Simulation summary

Zr₂VNb₂N₅ (R3m) by PBEsol → ΔH_f -1.48 eV atom⁻¹